Q: What does vdW-DF3-opt2 give for L12 AuCu3 (+1.2% shear, axes [001] and [110])?
A: The near-Fermi-level density of states (DOS, window half-width ≈ 0.2 eV) is 0.299 states/eV per atom, the average vF is 8.556 10⁵ m/s, the strain energy per atom is 0.223 meV per atom and the tangential stress is 0.681 GPa.

Q: What does PBEsol give for Ti6IrCo (space group I4/mmm, #139) (+4.5% shear, axes [110] and [001])?
A: The near-Fermi-level density of states (DOS, window half-width ≈ 0.2 eV) is 1.218 states/eV per atom, the electron spin polarization in an energy window around EF is -1.08 %, the maximum site-projected spin moment is 0.667 μB, the strain energy per atom is 8.649 meV per atom and the tangential stress is 4.071 GPa.

Q: What does HSE06 give for TaB (space group Fm-3m, #225) (cell parameters taken from TaC)?
A: The near-Fermi-level density of states (DOS, window half-width ≈ 0.2 eV) is 0.132 states/eV per atom, the Voigt–Reuss–Hill shear modulus is 221.9 GPa, the isotropic Young's modulus in the Voigt–Reuss–Hill (VRH) scheme is 555.4 GPa, the elastic constant C11 is 830.1 GPa, the elastic constant C12 is 143.6 GPa and the elastic constant C44 is 164.5 GPa.

Task: estimate the GW (G0W0 from PBEsol) result for TiC (space group P-6m2, #187).
Answer: near-Fermi-level density of states (DOS, window half-width ≈ 0.2 eV) 0.183 states/eV per atom and average vF 2.788 10⁵ m/s

Task: estimate the rev-vdW-DF2+SOC result for UNI (space group P4/nmm, #129) (remark: doubtful).
Answer: near-Fermi-level density of states (DOS, window half-width ≈ 0.2 eV) 1.146 states/eV per atom

Task: estimate the r2SCAN result for Sr2Fe4GeP3 (space group Amm2, #38) (+1.5% shear, axes [100] and [010]).
Answer: near-Fermi-level density of states (DOS, window half-width ≈ 0.2 eV) 0.534 states/eV per atom, strain energy per atom 0.941 meV per atom and tangential stress 1.217 GPa

Task: estimate the PBEsol result for Ta6FeAlGa (space group P-6, #174) (+1% axial strain in the [0001] direction).
Answer: near-Fermi-level density of states (DOS, window half-width ≈ 0.2 eV) 0.595 states/eV per atom, strain energy per atom 0.579 meV per atom and uniaxial stress (tension positive) 1.296 GPa

Q: What does vdW-DF-cx give for CoNiCuAl (space group P4mm, #99) (cell parameters taken from RuNiCuAl)?
A: The near-Fermi-level density of states (DOS, window half-width ≈ 0.2 eV) is 1.117 states/eV per atom, the average vF is 2.176 10⁵ m/s, the electron spin polarization in an energy window around EF is -65.49 % and the maximum site-projected spin moment is 1.659 μB.

Q: What does r2SCAN give for TaCo2 (space group Fd-3m, #227) (-4.5% axial strain in the [111] direction)?
A: The near-Fermi-level density of states (DOS, window half-width ≈ 0.2 eV) is 1.026 states/eV per atom, the electron spin polarization in an energy window around EF is 1.94 % and the maximum site-projected spin moment is 1.491 μB.

Task: estimate the TASK result for SrPd5Ge2 (space group Immm, #71).
Answer: near-Fermi-level density of states (DOS, window half-width ≈ 0.2 eV) 0.380 states/eV per atom

Q: What does optB88-vdW give for Zr6CrAs2 (space group P-62m, #189) (P = 5 GPa)?
A: The near-Fermi-level density of states (DOS, window half-width ≈ 0.2 eV) is 0.815 states/eV per atom.

Task: estimate the PBEsol result for Cr5Ir (space group P4/mmm) (-2% biaxial strain in the (100) plane).
Answer: near-Fermi-level density of states (DOS, window half-width ≈ 0.2 eV) 1.034 states/eV per atom, maximum site-projected spin moment 0.008 μB, strain energy per atom 16.92 meV per atom and mean in-plane stress (negative in compression) -11.26 GPa